r²SCAN gives Sn on Si's site next to interstitial Si in diamond cubic Si (space group Fd-3m) (charge +2) (remark: such values missed their lab check; one k-point can split like atoms by about 0.3 eV; the frozen core may make Si's shifts 10 to 20% too large) an initial-state contribution to the Si 2p XPS binding-energy shift from the pristine crystal, averaged over 3 atoms 4.9 Å from the defect centre of 0.45 eV.
HSE06 predicts that wurtzite Zn₀.₆₇Mg₀.₃₃O doped with 4.17% Sr on the cation sites (no applied stress, one SQS realization with cell contents Zn₃₀Mg₁₆Sr₂O₄₈) (remark: not checked against measurements) has a √(C33^D/ρ) of 6.65 km s⁻¹.
HSE06 on r2SCAN geometries gives a Ga atom (bonded to 4 O; 2.94 Å from the defect) at interstitial H (charge +1; as a hydroxyl; nearest metals Ga at 2.4 Å, Zn at 2.5 Å, Ga at 2.9 Å, In at 3.0 Å and In at 3.0 Å) in a-InGaZnO (In:Ga:Zn = 1:3:2) (remark: such values missed their lab check; a learned potential made the glass) a NQCC C_Q for Ga-71 of -15.8 MHz.
HSE06 + Boltzmann transport with a constant mean free path gives Pt₂ZrIn (space group Fm3̄m) (structure optimized with r2SCAN) (remark: not checked against measurements; the lattice has imaginary phonons at 295 K in one or more functionals) a three-axis average of the transverse orbital MR at a field-mean free path product of 100 T nm of 1.5 %, a three-axis average of the transverse orbital MR at a field-mean free path product of 1000 T nm of 46 %, an ordinary (orbital) longitudinal magnetoresistance averaged over three axes at a field–mean-free-path product of 100 T nm of 0.95 % and an ordinary (orbital) longitudinal magnetoresistance averaged over three axes at a field–mean-free-path product of 1000 T nm of 17 %.
HSE06 ΔSCF on r2SCAN+rVV10 geometries predicts that a surface O atom (bonded to H and Si, and to Mo of the adsorbate; donating an H bond to O; level with the adsorbate-free surface's top heavy atom; one of 2 alike) beside the adsorbed product of the step O-H* + MoO2Cl2 → O-MoO2Cl* + HCl on 4H-SiC(0001) surface functionalized with one OH at each top-layer Si site (at a coverage of 1.02/nm²) (remark: its lab check passed, but had no case like this; an idealized termination; the product may have lower forms) has an O 1s BE (vs. E_vac of the adsorbate-free surface, one-point calibration to experiment) of 537.19 eV.
r2SCAN+rVV10 predicts that a free-standing (110) film of 16 cation layers cut from polar orthorhombic (Pca21) ZrO2 (polar axis c, bare) (remark: the same calculation in HSE06 missed its lab check; the k-mesh can miss a band edge) has an ionization energy from the bulk VBM averaged over both surfaces of 6.11 eV.
ωB97M(2)//PBE0-D3(BJ) gives the gas-phase reaction Co(dmap)2 → Co(dmap) + dmap (dmap: 1-dimethylamino-2-propoxo) (remark: not checked against measurements; far from the other functionals) an enthalpy of bond dissociation at 298 K of 516.7 kJ mol⁻¹.
r2SCAN+rVV10//rev-vdW-DF2 gives the reaction N(CH3)2* → CH3NCH2* + H* on Si-terminated IrSi(011) (axes b < a < c) (remark: the same calculation in rev-vdW-DF2 missed its lab check) a reaction barrier measured from the adsorbed reactant of 0.65 eV.
r2SCAN + Boltzmann transport with a constant mean free path gives Hf₂Au (space group I4/mmm) (structure optimized with r2SCAN) (remark: this method missed its lab check) an apparent carrier conc. n_Hall at 295 K (from magnitude of avg. RH) of 1.07 ×10²² cm⁻³ and a Hall mobility at 295 K divided by the mean free path in nm of 2.65 cm²/(V s).
CCSD(T)//PBE0-D3(BJ) predicts that the gas-phase reaction BEt2 → BEt + Et (remark: not checked against measurements) has an enthalpy of bond dissociation at 298 K of 290.6 kJ mol⁻¹.
HSE06 gives Mo-site Sn in free-standing 2H-MoTe₂ single layer (remark: such values missed their lab check) a (+1/0) level relative to the valence band maximum of 0.26 eV, a (+1/0) level's depth below the conduction band minimum of 1.31 eV, an ε(+1/0) − E_vac of -4.95 eV, a (0/-1) level relative to the valence band maximum of 0.77 eV, a (0/-1) level's depth below the conduction band minimum of 0.79 eV and an ε(0/-1) − E_vac of -4.44 eV.
rev-vdW-DF2//r2SCAN+rVV10 predicts that the reaction MoO2Cl2 → MoOCl2* + O* at a full inhibitor layer of butanethiol (bound by BuSH → C4H9S* + ½ H2; 5.7 per nm²) on clean Ru(0001) (supercell area of 1.57 nm²) (remark: not checked against measurements; the inhibitors move aside, over an unknown barrier) has a final-state energy with products adsorbed, relative to reactants at infinite separation of -0.56 eV.